| formula | symmetry | case | functional | result | experiment |
|---|---|---|---|---|---|
| delta′-niobium nitride | P6₃/mmc | +3% equibiaxial strain in (0001) | rSCAN | density of states within about 0.2 eV of the Fermi level 0.225 states/eV per atom; mean Fermi velocity 4.596 10⁵ m/s; energy relative to the unstrained cell 40.99 meV/atom; mean in-plane stress, positive in tension 19.45 GPa | - |
| IrPtGeSi | P2₁/m | uniaxial strain ∥ [010]: -3% | DFT (PBEsol) | density of states within about 0.2 eV of the Fermi level 0.167 states/eV per atom; energy relative to the unstrained cell 8.411 meV/atom; uniaxial stress, positive in tension -5.782 GPa | - |
| ordered Sc₂InSb₀.₅As₀.₅ | P4/mmm | - | DFT (PBE) | density of states within about 0.2 eV of the Fermi level 0.870 states/eV per atom | - |
| Ge₂BiInTe₅ | R3m | at 3 gigapascals | DFT-LDA | density of states within about 0.2 eV of the Fermi level 0.274 states/eV per atom | - |
| NiCu₅Al₂ | R3̄m | -3% equibiaxial strain in (112̄0) | revTPSS | density of states within about 0.2 eV of the Fermi level 0.303 states/eV per atom | - |
| PdNiSi₂ | Pmn2₁ | uniaxial strain ∥ [010]: -1.5% | DFT (PBE) | density of states within about 0.2 eV of the Fermi level 0.265 states/eV per atom; uniaxial stress, positive in tension -2.837 GPa | - |
| SrNi₂Ge₂ | I4/mmm | - | DFT-LDA | density of states within about 0.2 eV of the Fermi level 0.641 states/eV per atom | - |
| ε-dititanium nitride | - | at 4 gigapascals | LAK | density of states within about 0.2 eV of the Fermi level 0.425 states/eV per atom | - |
| PtSeS | P3m1 | +1.5% equibiaxial strain in (0001) | rev-vdW-DF2 | density of states within about 0.2 eV of the Fermi level 0.233 states/eV per atom; energy relative to the unstrained cell 5.133 meV/atom; mean in-plane stress, positive in tension 2.689 GPa | - |
| Li₂TaOsO₆ | R3 | under biaxial strain of +2.4% in the (0001) plane, other dimensions fixed | DFT (PBE) | density of states within about 0.2 eV of the Fermi level 0.297 states/eV per atom; spin polarisation near the Fermi level 35.64 %; largest spin moment on one atom 1.738 μB; energy relative to the unstrained cell 10.33 meV/atom; mean in-plane stress, positive in tension 6.559 GPa | - |
| NbCrAlC | P6̄m2 | under biaxial strain of +2.4% in the (112̄0) plane, other dimensions fixed | DFT (PBEsol) | density of states within about 0.2 eV of the Fermi level 0.710 states/eV per atom; energy relative to the unstrained cell 18.97 meV/atom; mean in-plane stress, positive in tension 9.683 GPa | - |
| δ-tungsten mononitride | - | - | r2SCAN+rVV10 | density of states within about 0.2 eV of the Fermi level 0.483 states/eV per atom; mean Fermi velocity 7.504 10⁵ m/s; shear modulus (Hill average) 184.3 GPa; Young's modulus (Hill average) 482.6 GPa; energy relative to the wurtzite structure -77.98 meV/atom; Poisson's ratio (Hill average) 0.309 | WN (phase not stated): Young's modulus 390 GPa (single crystal) |